First-principles data

We ran r2SCAN+rVV10 on a free-standing (101) film of 6 cation layers cut from anatase (I41/amd) TiO2 (2×1 cell, bare, doped with 1 Hf for Ti per 39 Å² cell, dopants in the second cation layer) (remark: not checked against measurements) and found that its ECN_av(Hf) is 5.9, its average Hf bond length is 2.043 angstrom, its avg. Hf partial charge (Bader) is 2.63 e and its mean change in the vectors of bonds distant from the dopant sites is 0.01 angstrom.